DFT (PBEsol) predicts that In2NaRbBr4 (P2/m, No. 10) (remark: without LO-TO splitting) has a highest phonon wavenumber at q = 0 (without LO–TO splitting) of 118 1/cm. DFT (PBEsol) gives B2PSb (R3m, No. 160) (biaxially strained by +4.5% in the (11-20) plane) a V/N of 16 Å3/atom. HSE06+D3 gives MoS3 (P4/ncc) a largest normal-mode wavenumber at the simulation cell's Brillouin-zone center of 592.3 1/cm. DFT (r2SCAN) gives Ba2Ca2As2O (I4/mmm) an electron band mass of 0.24 m_0. DFT (r2SCAN) predicts that Hf4Sr3BaO12 (P4/mmm, No. 123) (at the lattice parameters of BaSr3Ti4O12) has a calculated band-gap energy of 4.4 eV. DFT (r2SCAN) gives ScSr2SbO6 (I4/m, No. 87) (biaxially strained by +0.8% in the (110) plane) (remark: without LO-TO splitting) a highest phonon wavenumber at q = 0 (without LO–TO splitting) of 775 1/cm. LDA+SOC gives Ag3Cu (P-6m2, No. 187) (remark: doubtful) an average v_F of 12.01 10⁵ m/s. HISS predicts that TiReS2Te2 (P3m1) has an electronic density of states near the Fermi level (within about 0.2 eV) of 0.397 states/eV per atom. PET-OMAD-S (machine-learned potential) predicts that GaAl3W4Zr4 (Amm2, No. 38) (at the lattice parameters of Zr4Nb4Al3Ga) has a frequency of the lowest Γ-point optical mode (negative values denote imaginary frequencies) of -53.62 1/cm. DFT (PBEsol) predicts that AlGaIn2As4 (Pmm2, No. 25) (remark: without LO-TO splitting) has a highest phonon wavenumber at q = 0 (without LO–TO splitting) of 353 1/cm. PET-OMat-S (machine-learned potential) predicts that IrBa2O4 (I4/mmm, No. 139) (remark: without LO-TO splitting) has a highest phonon wavenumber at q = 0 (without LO–TO splitting) of 528 1/cm. DFT (r2SCAN) gives V2Ru3In (P4/mmm) a V/N of 14 Å3/atom.